Compound & Symmetry & Case & Method & Result \\
\hline
rock-salt ZrN & Fm-3m & +3% biaxial strain in the (111) plane, other dimensions held & PET-OMat-S (machine-learned potential) & energy difference ΔE with respect to the unstrained lattice 34.65 meV per atom; average in-plane stress (tensile positive) 14.39 GPa \\
In$_{3}$GaN$_{3}$As & P3m1 & - & PBEsol & bulk modulus 105 GPa \\
Sc2InGa3N6 & P-3m1 & - & PET-OMAD-S+D3(BJ) (machine-learned potential) & minimum optical phonon frequency ω$_{min}$ at the Γ point (imaginary modes negative) 76.95 1/cm; direction-averaged lattice contribution to the thermal conductivity at room temperature 7.782 W/mK; lattice thermal conductivity perpendicular to the c axis at room temperature 8.290 W/mK; c-axis lattice thermal conductivity at room temperature 6.767 W/mK; average lattice thermal conductivity of the isotopically pure crystal at room temperature 7.812 W/mK \\
Rb$_{4}$CsI$_{2}$Cl$_{3}$ & Immm & - & r2SCAN+D3(BJ)-ATM & E$_{f}$ -2.11 eV per atom \\